Calculated properties

niobium oxytrichloride in P4_2/mnm, (001) biaxial strain, ε = -2.4% / r2SCAN+D3(BJ) / E_strained − E_unstrained 3.798 meV per atom / average in-plane stress (σ_xx + σ_yy)/2 (tensile > 0) -0.987 GPa
PbGeSSe in Pmc2_1, (010) biaxial strain, ε = -1.5% / LAK (remark: doubtful: it relaxed to a cell whose proportions differ from the given one's by over 8%) / E_strained − E_unstrained 1.759 meV per atom / average in-plane stress (σ_xx + σ_yy)/2 (tensile > 0) -0.666 GPa
Ge5Si3 in P3m1, uniaxial strain ε = +0.8% along [1-100] / SevenNet-0 (machine-learned potential) / E_strained − E_unstrained 0.337 meV per atom / longitudinal stress in uniaxial tension (+) or compression (−) 0.604 GPa
Sr5Bi3 in P6_3/mcm, ε = +1.5% along [11-20], all other strain components zero / PET-OMat-S (machine-learned potential) / E_strained − E_unstrained 1.757 meV per atom / longitudinal stress in uniaxial tension (+) or compression (−) 0.936 GPa
wurtzite magnesium selenide in P6_3mc, ε_biax = +4.5% in the (11-20) plane, all other strains zero / MACE-MPA-0 (machine-learned potential) / E_strained − E_unstrained 33.91 meV per atom / average in-plane stress (σ_xx + σ_yy)/2 (tensile > 0) 4.064 GPa
Co4HfZrSi4 in C2/m, uniaxial strain ε = +2% along [100] / MACE-MPA-0 (machine-learned potential) / E_strained − E_unstrained 3.410 meV per atom / longitudinal stress in uniaxial tension (+) or compression (−) 4.012 GPa
lanthanum disilicate in Fd-3m, uniaxial strain ε = -1.6% along [001] / GGA-PBE / E_strained − E_unstrained 1.964 meV per atom / longitudinal stress in uniaxial tension (+) or compression (−) -3.398 GPa
Sb3AsSe3 in R3m, uniaxial strain ε = -2.4% along [1-100] / r2SCAN+rVV10 / E_strained − E_unstrained 1.330 meV per atom / longitudinal stress in uniaxial tension (+) or compression (−) -0.566 GPa
InAl5N6 in P3m1, +1.8% shear strain between [0001] and [11-20] / MACE-MPA-0 (machine-learned potential) / E_strained − E_unstrained 0.837 meV per atom / shearing stress 1.303 GPa
NbW2MoSe8 in Pmm2, ε_biax = +1.5% in the (010) plane, all other strains zero / GFN1-xTB (tight binding) / E_strained − E_unstrained 4.529 meV per atom / average in-plane stress (σ_xx + σ_yy)/2 (tensile > 0) 2.378 GPa
sodium metaphosphate in R-3c, ε_biax = +3% in the (0001) plane, all other strains zero / SevenNet-0 (machine-learned potential) / E_strained − E_unstrained 5.516 meV per atom / average in-plane stress (σ_xx + σ_yy)/2 (tensile > 0) 1.852 GPa
BaSrZrTiO6 in F-43m, +1% biaxial strain in the (001) plane / rigid-ion Morse (force field) / E_strained − E_unstrained 2.358 meV per atom / average in-plane stress (σ_xx + σ_yy)/2 (tensile > 0) 2.751 GPa
FeNiB2 in Pmc21, +0.75% shear strain between [001] and [010] / PET-MAD-S 1.6 (machine-learned potential) / E_strained − E_unstrained 0.162 meV per atom / shearing stress 0.960 GPa
Sc7InN8 in C2/m, ε_biax = +1% in the (010) plane, all other strains zero / PET-MAD-S 1.6 (machine-learned potential) / E_strained − E_unstrained 3.423 meV per atom / average in-plane stress (σ_xx + σ_yy)/2 (tensile > 0) 4.643 GPa
M'-type yttrium tantalate, [010]–[100] shear strain: +2.25% / GGA-PBE / E_strained − E_unstrained 1.267 meV per atom / shearing stress 1.428 GPa
NiAs-type titanium arsenide in P6_3/mmc, ε_biax = +1.6% in the (0001) plane, all other strains zero / PET-MAD-S 1.6 (machine-learned potential) / E_strained − E_unstrained 6.625 meV per atom / average in-plane stress (σ_xx + σ_yy)/2 (tensile > 0) 3.643 GPa